Computed values

We ran BEEF-vdW on rev-vdW-DF2 geometries on an ordered monolayer of the phosphonic acid C12H24F3O3P (R-PO(OH)2 → RPO3H* + ½ H2, R = 12,12,12-trifluorododecyl) on clean aluminum (111) surface (remark: not checked against measurements; a thicker slab binds a little more weakly; a small difference, which magnifies errors) and found that its grafting energy per additional molecule between grafting densities of 3.63 and 4.15 nm⁻² (negative = favourable) is -2.8 eV and its grafting energy per additional molecule between grafting densities of 4.15 and 4.84 nm⁻² (negative = favourable) is -1.2 eV.
We ran optB88-vdW on rev-vdW-DF2 geometries on an ordered monolayer of the thiol C12H23F3S (R-SH → RS* + ½ H2, R = 12,12,12-trifluorododecyl) on clean rhodium (111) surface (remark: not checked against measurements; a small difference, which magnifies errors) and found that its grafting energy per additional molecule between grafting densities of 3.22 and 4.02 nm⁻² (negative = favourable) is -3.6 eV and its grafting energy per additional molecule between grafting densities of 4.02 and 4.60 nm⁻² (negative = favourable) is -2.5 eV.
We ran BEEF-vdW on rev-vdW-DF2 geometries on an ordered monolayer of the phosphonic acid C18H39O3P (R-PO(OH)2 → RPO3H* + H*, R = octadecyl, H* on a surface anion) on bare hexagonal La2O3(0001) (remark: not checked against measurements; a small difference, which magnifies errors; at one density or more, protons moved, so the layer isn't quite the equation's product; at one density or more, includes a rearrangement of the surface) and found that its grafting energy per additional molecule between grafting densities of 2.99 and 3.74 nm⁻² (negative = favourable) is -2.9 eV and its grafting energy per additional molecule between grafting densities of 3.74 and 4.99 nm⁻² (negative = favourable) is 3.8 eV.
We ran rev-vdW-DF2 on an ordered monolayer of the alcohol C12H26O (R-OH → RO* + H*, R = dodecyl, H* on a surface anion) on uncoated RuO$_{2}$(110) substrate (remark: not checked against measurements; r2SCAN+rVV10's magnetism here may be an artefact; a small difference, which magnifies errors; at one density or more, without spin, though the layer may be magnetic) and found that its grafting energy per additional molecule between grafting densities of 2.55 and 3.40 nm⁻² (negative = favourable) is -2.0 eV.
When an ordered monolayer of the sulfonic acid C8H18O3S (R-SO3H → RSO3* + H*, R = octyl, H* on a surface anion) on bare rutile SnO$_{2}$(110) is calculated with r²SCAN+rVV10 on rev-vdW-DF2 geometries (remark: not checked against measurements; sensitive to the slab's thickness; a small difference, which magnifies errors; at one density or more, not every molecule is bonded to the surface), the grafting energy per additional molecule between grafting densities of 3.11 and 4.66 nm⁻² (negative = favourable) is -1.8 eV.
When an ordered monolayer of the alcohol C12H26O (R-OH → RO* + ½ H2, R = dodecyl) on bare RuAl(110) is calculated with optB88-vdW on rev-vdW-DF2 geometries (remark: not checked against measurements; r2SCAN+rVV10's magnetism here may be an artefact; a small difference, which magnifies errors), the grafting energy per additional molecule between grafting densities of 3.19 and 3.99 nm⁻² (negative = favourable) is -2.9 eV and the grafting energy per additional molecule between grafting densities of 3.99 and 5.32 nm⁻² (negative = favourable) is -2.0 eV.
When an ordered monolayer of the alcohol C18H38O (R-OH → RO* + H*, R = octadecyl, H* on a surface anion) on bare rutile TiO$_{2}$(110) is calculated with rev-vdW-DF2 (remark: not checked against measurements; sensitive to the slab's thickness; a small difference, which magnifies errors; at one density or more, protons moved, so the layer isn't quite the equation's product), the grafting energy per additional molecule between grafting densities of 2.61 and 3.49 nm⁻² (negative = favourable) is -3.0 eV.
We ran rev-vdW-DF2 on an ordered monolayer of the phosphonic acid C2H7O3P (R-PO(OH)2 → RPO3H* + H*, R = ethyl, H* on a surface anion) on uncoated AlN(10$\bar{1}$0) substrate (remark: not checked against measurements; a small difference, which magnifies errors; at one density or more, protons moved, so the layer isn't quite the equation's product) and found that its grafting energy per additional molecule between grafting densities of 2.59 and 3.24 nm⁻² (negative = favourable) is -7.2 eV.
We ran BEEF-vdW on rev-vdW-DF2 geometries on an ordered monolayer of the alcohol C12H26O (R-OH → RO* + H*, R = dodecyl, H* on a surface anion) on bare wurtzite ZnO(10$\bar{1}$0) (remark: not checked against measurements; a small difference, which magnifies errors; at one density or more, protons moved, so the layer isn't quite the equation's product) and found that its grafting energy per additional molecule between grafting densities of 2.98 and 3.98 nm⁻² (negative = favourable) is -2.2 eV and its grafting energy per additional molecule between grafting densities of 3.98 and 4.47 nm⁻² (negative = favourable) is -1.4 eV.